First-principles data

rhombohedral Ga5In2P5As2 [R3m, rhombohedral] by r²SCAN+rVV10 -> ΔEf -0.4 eV atom⁻¹
CuPt-ordered GaAlAs2 [R3m] by DFT-r2SCAN (remark: doubtful: it includes the strain energy of another functional's geometry) -> ΔEf -0.5 eV atom⁻¹
Li3TlTeSe2 [P4/mmm] by DFT-PBE -> ΔEf -0.6 eV atom⁻¹
anti-NiAs-type rhodium monoboride by PET-OMat-S (machine-learned potential) -> ΔEf -0.4 eV atom⁻¹
orthorhombic Ga3As2Sb [Imm2, orthorhombic] by DFT-PBEsol -> ΔEf -0.2 eV atom⁻¹
Mg2Hg2S3Se [R3m] by DFT-r2SCAN -> ΔEf -0.9 eV atom⁻¹
PbMnCl2I2 [P2/m] by PBE+D3(BJ) -> ΔEf -1.0 eV atom⁻¹
orthorhombic NiHfSi2 [Pmn21, orthorhombic] by SevenNet-l3i5 (machine-learned potential) -> ΔEf -0.6 eV atom⁻¹
rhombohedral VFeO3 [R3c, rhombohedral] by DFT-PBEsol (remark: doubtful) -> ΔEf -1.9 eV atom⁻¹
α-quartz SiO2 [P3121] by r²SCAN+D3(BJ) (remark: doubtful: it includes the strain energy of another functional's geometry) -> ΔEf -3.1 eV atom⁻¹ [experiment: formation enthalpy = -910.94 kJ/mol (alpha quartz)]
orthorhombic MoWTe4 [Pmn21, orthorhombic] by PET-OMat-S (machine-learned potential) (remark: doubtful: it includes the strain energy of another functional's geometry) -> ΔEf -0.2 eV atom⁻¹
orthorhombic SrBaO4 [Pmn21, orthorhombic] by DFT-PBEsol -> ΔEf -1.9 eV atom⁻¹
SnGe3O8 [Pmmm] by MACE-MPA-0 (machine-learned potential) -> ΔEf -1.7 eV atom⁻¹
monoclinic Co8Nb3 [C2/m, monoclinic] by DFT-PBEsol (remark: doubtful: it includes the strain energy of another functional's geometry) -> ΔEf -0.1 eV atom⁻¹
rhombohedral NbTaLiNaO6 [R3, rhombohedral] by SevenNet-0 (machine-learned potential) -> ΔEf -2.6 eV atom⁻¹
monoclinic Mo2TiHfSi4 [C2/m, monoclinic] by DFT-r2SCAN -> ΔEf -0.4 eV atom⁻¹
TaNbRu2 [P4/mmm] by PET-MAD-S 1.6 (machine-learned potential) -> ΔEf -0.3 eV atom⁻¹
orthorhombic PtRhO4 [Cmmm, orthorhombic] by DFT-PBE (remark: doubtful: it includes the strain energy of another functional's geometry) -> ΔEf -0.6 eV atom⁻¹
cubic ZIS [Fd-3m, cubic] by PET-OMAD-S (machine-learned potential) -> ΔEf -0.7 eV atom⁻¹
orthorhombic MoHf3N4 [Pmn21, orthorhombic] by PET-OMat-S (machine-learned potential) -> ΔEf -1.3 eV atom⁻¹
Sr3Zr2RuO9 [P-3m1] by MACE-MPA-0 (machine-learned potential) -> ΔEf -2.9 eV atom⁻¹
Al5InSb6 [P31m] by DFT-r2SCAN (remark: doubtful: it includes the strain energy of another functional's geometry) -> ΔEf -0.2 eV atom⁻¹
tetragonal NbZrPbBaO6 [I4/mmm, tetragonal] by DFT-PBEsol -> ΔEf -2.7 eV atom⁻¹
In2GaAs2Sb [Imm2] by DFT-PBEsol (remark: doubtful: it includes the strain energy of another functional's geometry) -> ΔEf -0.2 eV atom⁻¹
monoclinic RbCs3Se6 [Cm, monoclinic] by MACE-MPA-0 (machine-learned potential) (remark: doubtful: it relaxed to a cell whose proportions differ from the given one's by over 8%) -> ΔEf -0.8 eV atom⁻¹
cubic TiCsI3 [Pm-3m, cubic] by SevenNet-l3i5 (machine-learned potential) -> ΔEf -1.0 eV atom⁻¹
triclinic Sn3Se2S4 [P-1, triclinic] by PBE+D3(BJ) -> ΔEf -0.5 eV atom⁻¹
MgCd2Se2S [P21] by DFT (LDA) -> ΔEf -0.8 eV atom⁻¹
Bi4Sb4Se6TeS5 [Pm] by PET-MAD-S 1.6+D3(BJ) (machine-learned potential) -> ΔEf -0.4 eV atom⁻¹
NiAgCu2 [I-4m2] by PET-OMat-S (machine-learned potential) -> ΔEf 0.1 eV atom⁻¹
orthorhombic Mg6SiGe2 [Immm, orthorhombic] by TPSS -> ΔEf -0.3 eV atom⁻¹
rhombohedral scandium aluminate [R32, rhombohedral] by SevenNet-l3i5 (machine-learned potential) -> ΔEf -3.2 eV atom⁻¹